ordered AlP<sub>0.6</sub>As<sub>0.4</sub> (C2) was studied in HSE06 hybrid DFT (remark: doubtful), where its CBM effective mass equals 0.31 m0.
Within r2SCAN meta-GGA, Tl<sub>2</sub>ScYTe<sub>4</sub> (P2/m) (remark: doubtful) is found to have a CBM effective mass of 0.75 m0.
AlGaHgSe<sub>3</sub>Te (P1) was studied in r2SCAN meta-GGA, where its CBM effective mass equals 0.17 m0.
CdNiC2O6 (R-3) was studied in HISS (remark: doubtful), where its CBM effective mass equals 1.01 m0.